DFT results

compound & case & method & remark & result \\
\hline
amorphous SiO₂ bearing 4.1 OH groups per square nanometer & C atom (in a molecule with no bond to the surface; bonded to 2 H and 2 C; one of 2 alike) of intact adsorbed 3-hexyne, coverage 0.69 × 10¹⁴ cm⁻² & HSE06 ΔSCF on r2SCAN+rVV10 geometries & its lab check passed, but had no case like this; one small patch, and a learned potential made the glass; the surface is metastable, as it has a lower form & core-level C 1s binding energy (from the vacuum level of the adsorbate-free surface, calibrated to one measured line) 291.16 eV \\
Ru(0001)-p(2×2)-O (θ = 1/4, hcp sites) & C atom (in CH3; bonded to 3 H, and to Ru of the surface; one of 2 alike) of reacted InMe3 (split into CH3In (on Ru) and 2 × CH3 (on Ru)), coverage 0.99 × 10¹⁴ cm⁻² & RPBE ΔSCF on r2SCAN+rVV10 geometries & its lab check passed, but had no case like this; other products may be lower & core-level C 1s binding energy (from the Fermi level, calibrated to one measured line) 282.67 eV \\